Formula	Space group	Case	Functional	Isotropic ¹³C hyperfine coupling constant [MHz]	¹³C anisotropic hyperfine parameter b (A∥ = a + 2b) [MHz]	Site spin magnetisation (Voronoi-cell integration) [electrons]
C	Fd-3m, no. 227	Al–Mg complex (Al_C–Mg_C), charge 0, spin 1/2, about Cs symmetry, nucleus: C with 4 C at 1.53 to 1.55 Å, 2.43 Å from the atom with the most spin, mean of 2 alike	PBEsol on HSE06 geometries	8.42	2.41	0.017